Calculated properties

When the aqueous species In(C2O4)3³⁻ (octahedral, singlet, ligand bound by 6 carboxyl O; ligand, in any protonation state: oxalate) is calculated with ωB97M-V/SMD//B3LYP-D4 with 12 explicit outer waters, the total intrinsic atomic orbital (IAO) charge on the outer waters is -0.61 e.

When the MoOF4(OH)²⁻ ion in water solution (octahedral, spin multiplicity 2) is calculated with ωB97M-V/SMD//B3LYP-D4 with 12 explicit outer waters, the total intrinsic atomic orbital (IAO) charge on the outer waters is -0.41 e.

When [As(HPO4)(OH)4]⁻ in aqueous solution (trigonal bipyramidal, singlet, ligand bound by 1 phosphoryl O, protonated at phosphoryl O; ligand, in any protonation state: phosphate) is calculated with ωB97M-V/SMD//B3LYP-D4 with 12 explicit outer waters, the total intrinsic atomic orbital (IAO) charge on the outer waters is -0.16 e.

When [Ag(C5H7O2)(H2O)2] in aqueous solution (T-shaped, singlet, ligand bound by 1 C; ligand, in any protonation state: acetylacetonate) is calculated with ωB97M-V/SMD//B3LYP-D4 with 12 explicit outer waters, the total intrinsic atomic orbital (IAO) charge on the outer waters is -0.05 e.

When [BiCl2(OH)(H2O)2] in aqueous solution (square pyramidal, singlet) is calculated with ωB97M-V/SMD//B3LYP-D4 with 12 explicit outer waters, the total intrinsic atomic orbital (IAO) charge on the outer waters is 0.12 e.

We ran ωB97M-V/SMD//B3LYP-D4 with 12 explicit outer waters on aqueous [MoO2(H3SiO4)2(H2O)2] (octahedral, singlet, ligand bound by 2 O, protonated at O ×6; ligand, in any protonation state: silicate) and found that its total intrinsic atomic orbital (IAO) charge on the outer waters is 0.34 e.

We ran ωB97M-V/SMD//B3LYP-D4 with 12 explicit outer waters on aqueous [NiCl3(H2O)3]⁻ (octahedral, triplet) and found that its total intrinsic atomic orbital (IAO) charge on the outer waters is -0.11 e.

We ran ωB97M-V/SMD//B3LYP-D4 with 12 explicit outer waters on [Cu(C2H4N4)(OH)] in aqueous solution (linear, singlet, ligand bound by 1 ring N, protonated at ring N; ligand, in any protonation state: 3-amino-1,2,4-triazole) and found that its total intrinsic atomic orbital (IAO) charge on the outer waters is -0.14 e.

When aqueous [Ce(C6H5O2)(H2O)7]²⁺ (capped square antiprismatic, doublet, ligand bound by 1 phenolic O and 1 phenolic OH, protonated at coordinated phenolic O; ligand, in any protonation state: catecholate) is calculated with ωB97M-V/SMD//B3LYP-D4 with 12 explicit outer waters, the total intrinsic atomic orbital (IAO) charge on the outer waters is 0.40 e.

When [Hg(C3H4N2)(H2O)5]²⁺ in aqueous solution (octahedral, singlet, ligand bound by 1 ring N, protonated at ring N; ligand, in any protonation state: imidazole) is calculated with ωB97M-V/SMD//B3LYP-D4 with 12 explicit outer waters, the total intrinsic atomic orbital (IAO) charge on the outer waters is 0.54 e.

When aqueous [Ni(C3H4N2)(OH)(H2O)4]⁺ (octahedral, triplet, ligand bound by 1 ring N, protonated at ring N; ligand, in any protonation state: imidazole) is calculated with ωB97M-V/SMD//B3LYP-D4 with 12 explicit outer waters, the total intrinsic atomic orbital (IAO) charge on the outer waters is 0.11 e.

We ran ωB97M-V/SMD//B3LYP-D4 with 12 explicit outer waters on the CuF3²⁻ ion in water solution (T-shaped, singlet) (remark: a species may have a lower form) and found that its total intrinsic atomic orbital (IAO) charge on the outer waters is -0.63 e.

When [Co(HO2)(O2)(H2O)4] in aqueous solution (octahedral, quintet, ligand bound by 2 O, protonated at O; ligand, in any protonation state: peroxide) is calculated with ωB97M-V/SMD//B3LYP-D4 with 12 explicit outer waters (remark: a ligand is largely a radical, so the oxidation state is only formal), the total intrinsic atomic orbital (IAO) charge on the outer waters is 0.06 e.

We ran ωB97M-V/SMD//B3LYP-D4 with 12 explicit outer waters on [Mg(HO2)(H2O)5]⁺(aq) (octahedral, singlet, ligand bound by 1 O, protonated at O; ligand, in any protonation state: peroxide) and found that its total intrinsic atomic orbital (IAO) charge on the outer waters is 0.32 e.

We ran ωB97M-V/SMD//B3LYP-D4 with 12 explicit outer waters on [CeF4(H2O)4]⁻ in aqueous solution (dodecahedral, doublet) and found that its total intrinsic atomic orbital (IAO) charge on the outer waters is -0.28 e.

We ran ωB97M-V/SMD//B3LYP-D4 with 12 explicit outer waters on [MoO2(C2H3O2)(C2H4O2)(OH)(H2O)] in aqueous solution (octahedral, singlet, ligand bound by 2 carboxyl O, protonated at carboxyl O; ligand, in any protonation state: acetate) and found that its total intrinsic atomic orbital (IAO) charge on the outer waters is 0.07 e.

When [Ru(HO2)2(OH)2(H2O)2] in aqueous solution (octahedral, triplet, ligand bound by 2 O, protonated at O ×2; ligand, in any protonation state: peroxide) is calculated with ωB97M-V/SMD//B3LYP-D4 with 12 explicit outer waters, the total intrinsic atomic orbital (IAO) charge on the outer waters is 0.14 e.

We ran ωB97M-V/SMD//B3LYP-D4 with 12 explicit outer waters on aqueous [Ge(C2H3O2)(OH)5]²⁻ (octahedral, singlet, ligand bound by 1 carboxyl O; ligand, in any protonation state: acetate) and found that its total intrinsic atomic orbital (IAO) charge on the outer waters is -0.77 e.

When [CuF2(H2O)2]⁻ in aqueous solution (singlet, tetrahedral structure) is calculated with ωB97M-V/SMD//B3LYP-D4 with 12 explicit outer waters, the total intrinsic atomic orbital (IAO) charge on the outer waters is -0.30 e.

When [TiO(C2F3O2)(OH)(H2O)3] in aqueous solution (octahedral, singlet, ligand bound by 1 carboxyl O; ligand, in any protonation state: trifluoroacetate) is calculated with ωB97M-V/SMD//B3LYP-D4 with 12 explicit outer waters, the total intrinsic atomic orbital (IAO) charge on the outer waters is 0.17 e.

We ran ωB97M-V/SMD//B3LYP-D4 with 12 explicit outer waters on the NbOF(OH)4²⁻ ion in water solution (singlet state, octahedral geometry) and found that its total intrinsic atomic orbital (IAO) charge on the outer waters is -0.57 e.

When [ReO2F3(H2O)] in aqueous solution (singlet state, octahedral geometry) is calculated with ωB97M-V/SMD//B3LYP-D4 with 12 explicit outer waters, the total intrinsic atomic orbital (IAO) charge on the outer waters is 0.23 e.

When the Hf(HPO4)(OH)4(H2O)²⁻ ion in water solution (octahedral, singlet, ligand bound by 1 phosphoryl O, protonated at phosphoryl O; ligand, in any protonation state: phosphate) is calculated with ωB97M-V/SMD//B3LYP-D4 with 12 explicit outer waters, the total intrinsic atomic orbital (IAO) charge on the outer waters is -0.51 e.

We ran ωB97M-V/SMD//B3LYP-D4 with 12 explicit outer waters on [PbF(H2O)3]⁺(aq) (seesaw, S = 0) and found that its total intrinsic atomic orbital (IAO) charge on the outer waters is 0.20 e.